r2SCAN+rVV10 predicts that wolframite indium niobate (010) on top of trigonal silica (10-10) has a shortest distance across of 1.69 Å.
r2SCAN+rVV10 gives cubic magnesium aluminate (110) on top of tetragonal Ga2AsP (100) [zincblende (110)] a work of separation of 1.16 J/m², a shortest distance across of 1.93 Å and an interface dipole of -1.16 eV.
r2SCAN+rVV10 predicts that a titanium nitride (110) contact to single-layer MoSSe (S side down) has a unrelaxed work of separation of 1.38 J/m², a spacing of 2.47 Å, a work function of the contact of 3.06 eV and a change of vacuum level on adding the sheet of 0.929 eV.
r2SCAN+rVV10 gives P3221 SiO2(10-10) on Cmc21 Zn2PN3(100) a shortest distance across of 1.76 Å.
r2SCAN+rVV10 predicts that tetragonal rubidium tetrafluoroaluminate (100) on top of wurtz-stannite Cu2CdSiS4 (110) has a work of separation of 0.358 J/m², a shortest distance across of 2.26 Å and an interface dipole of -0.637 eV.
r2SCAN gives Zr3NbO (No. 221) a formation energy of -1.12 eV per atom.
r2SCAN+rVV10 gives Ni(001) on La2SiO5(100) (X1 oxyorthosilicate structure) a spacing of 2.08 Å.
G0W0 with spin-orbit coupling gives Ca2PbHfO6 (No. 14) a calculated band gap of 4.33 eV.
r2SCAN+rVV10 gives trigonal calcium iodide (0001) on top of orthorhombic Li2PdO2 (001) a work of separation of 0.250 J/m², a shortest distance across of 3.01 Å and an interface dipole of -0.0440 eV.
r2SCAN+rVV10 with HSE06 band edges predicts that hexagonal manganese telluride (11-20) on cubic cesium tellurium chloride (111) has a valence offset (film less substrate) of 1.84 eV and a conduction offset (film less substrate) of -0.284 eV.
r2SCAN+rVV10 with HSE06 band edges predicts that fluorite calcium fluoride (110) on cubic copper tantalum selenide (110) has a valence offset (film less substrate) of -4.17 eV and a conduction offset (film less substrate) of 2.93 eV.
r2SCAN+rVV10 with HSE06 band edges gives tetragonal yttrium phosphate (110) on rhombohedral copper indium oxide (01-12), coincidence cell 2 a valence offset (film less substrate) of -3.32 eV and a conduction offset (film less substrate) of 2.86 eV.